Calculated properties

r2SCAN on HSE06 geometries gives a defect pair of a nitrogen monovacancy and beryllium incorporated on the boron sublattice in c-BN (charge +1, spin 1/2, about C3v symmetry, nucleus: B with 3 N at 1.49 Å, with the most spin, mean of 3 alike) a ¹¹B quadrupolar coupling constant C<sub>Q</sub> of 3.38 MHz and a spin-up minus spin-down electron count in the atom's Voronoi cell of 0.196 electrons.